Simulation summary

Task: estimate the DFT-HSE06 result for missing O atom with H added, near the boundary of amorphous HfO2 on amorphous SiO2 (1.2 Å into the amorphous HfO2 from interface 1) (remark: one site in one model; a metastable level; includes a wider rearrangement of the stack; its rebonding leaves an atom further out short of a bond; its depth differs with its charge; this method missed its lab check).
Answer: (0/-1) charge transition level above the a-HfO2 VBM 4.46 eV